{"formula": "Ga4Co3Mn", "sg": "I4/mmm, tetragonal", "xc": "r2SCAN meta-GGA", "remark": "not an altermagnet", "degree of spin polarisation of a current flowing in the best direction [%]": 0.00, "largest altermagnetic splitting between spin-up and spin-down bands [eV]": 0.00, "avg. altermagnetic splitting ΔE_avg [eV]": 0.000}
{"formula": "V4O5F7", "sg": "P1, triclinic", "xc": "a test of r2SCAN+U's magnetic order (no splitting calculated)", "remark": "not an altermagnet", "mean AM spin splitting at the HSE06 level [eV]": 0.000}
{"formula": "Mn6ZnGeN2", "sg": "P4/mmm", "xc": "r2SCAN meta-GGA", "magnetic moment [μB/atom]": 0.01}
{"formula": "Ba2HOI", "sg": "P3m1, trigonal", "xc": "HSE06 hybrid DFT", "computed energy gap [eV]": 4.50}
{"formula": "VMgO2", "sg": "R-3m, rhombohedral", "xc": "r2SCAN+DMFT at 600 K", "magnetic-ion PDOS normalized to the total DOS at the poorer DMFT gap edge (0 when the gap is absent or determined by a wide band) [%]": 91}
{"formula": "MgBe2N2", "sg": "P-3m1", "xc": "r2SCAN meta-GGA", "modulus of elasticity in shear [GPa]": 182, "Young's modulus E [GPa]": 418}
{"formula": "Rh7Fe", "sg": "Fm-3m, cubic", "xc": "r2SCAN meta-GGA", "modulus of elasticity in shear [GPa]": 147, "Young's modulus E [GPa]": 371}
{"formula": "Ti2V2O7", "sg": "P-1", "xc": "r2SCAN+U", "E(lowest collinear) − E(spin spiral) [meV per magnetic atom]": 0.0, "spin-spiral rotation angle per unit length [° per nm]": 0, "canting angle from collinear alignment of the spin spiral's closest spins that rotate relative to each other [°]": 0.00}
{"formula": "Zr2HfC2", "sg": "C2/c, monoclinic", "xc": "r2SCAN meta-GGA", "volume [Å³/atom]": 15.5}
{"formula": "MoTi3B4", "sg": "Pm, monoclinic", "xc": "r2SCAN meta-GGA", "incompressibility [GPa]": 244}
{"formula": "Mn2Fe3Ga3", "sg": "Pmmm", "xc": "r2SCAN meta-GGA", "largest site-resolved magnetic moment [Bohr magnetons]": 3.15, "μ_0M [T]": 1.52, "modulus of the electron spin polarization P(E_F) [%]": 21, "energetic preference for ferromagnetism over the lowest-lying alternative ordering [meV per magnetic atom]": 29}
{"formula": "AlSiP", "sg": "R3m, rhombohedral", "xc": "r2SCAN meta-GGA", "ΔH_f [eV per atom]": -0.44}